First-principles data

Al4TeS5 (Imm2) by PBE0 (remark: doubtful: it includes the strain energy of another functional's geometry) → energy relative to the composition-weighted average of Al₂S₃ and Al₂Te₃ in their I41md forms -12.32 meV per atom